Calculated properties

* tetragonal Al2CuNiPt2Ti2 (space group P-4m2): HSEsol (remark: without LO-TO splitting) highest zone-center phonon frequency 355 cm⁻¹